First-principles data

We ran r²SCAN on Ga (gallium) [R-3m] (no spin) and found that its theoretical density is 5.31 g/cm^3, its cohesive energy (E_coh) is 2.76 eV/atom and its electronic density of states at the Fermi level N(EF) is 0.278 per eV per atom. In the lab, Ga (Cmce) shows a density of 5.907 g/cm³ (at STP) and a cohesive energy of 2.78 eV per atom (0 K).

When cubic MoC [Fm-3m] is calculated with r²SCAN, the theoretical density is 8.65 g/cm^3, the energy relative to competing phases is 319 meV atom⁻¹, the cohesive energy (E_coh) is 6.46 eV/atom and the electronic density of states at the Fermi level N(EF) is 0.58 per eV per atom. In experiments on it, the density is 9.15 g/cm³ (fcc).